First-principles data

Formula & Symmetry & System & Functional & Lowest zone-center optical phonon frequency (negative if imaginary) [cm^-1] \\
\hline
C₂H₄Sb₄ & Cc & at 4.5 GPa & rVV10 & 57.78 \\
cubic Mg₂Sn & - & - & LDA & 197.2 \\